Calculated properties

a mean-field microkinetic model on rev-vdW-DF2 (worse than guessing on published processes) gives thermal ALD of NiSi2 on Si-terminated NiSi2(111) from Ni(CH2CHCH2)Cp, then Si2Cl6, then H2 (doses: 10 Pa for 2 s then 100 Pa for 10 s then 100 Pa for 10 s, with 5 s purges) (remark: this model missed its lab check; growth from the precursor alone may be false; the model has no sink for the precursor's carbon, so any that stays limits growth; saturation is unsure, as dense layers rebuild the surface; no growth of NiSi2; that may be false, as this functional puts deposition too far uphill) a net number of Ni atoms deposited per unit area per cycle at 100 °C of 0.011 atoms/nm² and a net number of Si atoms deposited per unit area per cycle at 100 °C of 0.00 atoms/nm². a mean-field microkinetic model on rev-vdW-DF2 (worse than guessing on published processes) predicts that Ni(dmap)2/SiH3Cl thermal ALD of NiSi on Ni/Si-terminated NiSi(010) (b < a < c setting) (doses: 10 Pa for 2 s then 100 Pa for 10 s, with 5 s purges, dmap: 1-dimethylamino-2-propoxide) (remark: this model missed its lab check; growth from the precursor alone may be false; the precursor already loosens a ligand as it lands; the model has no sink for the precursor's carbon, so any that stays limits growth; some by-products' volatility is assumed; saturation is unsure, as dense layers rebuild the surface; by-products leave only because the model's crowding weakens their binding; unlimited, CVD-like growth from an endless supply of gas, off the film's composition, with solid C favoured) has a net number of Ni atoms deposited per unit area per cycle at 400 °C of 130 atoms/nm² and a net number of Si atoms deposited per unit area per cycle at 400 °C of 260 atoms/nm². a mean-field microkinetic model on rev-vdW-DF2 (worse than guessing on published processes) gives thermal (non-plasma) ABC-type ALD of Ni onto Ni(111) with sequential Ni(iPr-dad)2, O3 and H2 exposures in that order (doses: 10 Pa for 2 s then 100 Pa for 10 s then 100 Pa for 10 s, with 5 s purges, iPr-dad: 1,4-diisopropyl-1,4-diazabutadiene) (remark: this model missed its lab check; may miss an oxide, with no Hubbard U; the model has no sink for the precursor's carbon, so any that stays limits growth; no growth of Ni, with solid C favoured; that may be false, as this functional puts deposition too far uphill) a net number of Ni atoms deposited per unit area per cycle at 100 °C of 0.00 atoms/nm². a mean-field microkinetic model on r2SCAN+rVV10//rev-vdW-DF2 (worse than guessing on published processes) gives thermal ALD of Ni2Si on Ni-terminated δ-Ni2Si(100) (axes b < a < c) from Ni(CH2CHCH2)Cp, then SiH3Cl (doses: 10 Pa for 2 s then 100 Pa for 10 s, with 5 s purges) (remark: this model missed its lab check; growth from the precursor alone may be false; the precursor already loosens a ligand as it lands; the model has no sink for the precursor's carbon, so any that stays limits growth; saturation is unsure, as dense layers rebuild the surface; no growth of Ni2Si; that may be false, as this functional puts deposition too far uphill) a net number of Ni atoms deposited per unit area per cycle at 100 °C of 0.00 atoms/nm² and a net number of Si atoms deposited per unit area per cycle at 100 °C of 0.00 atoms/nm².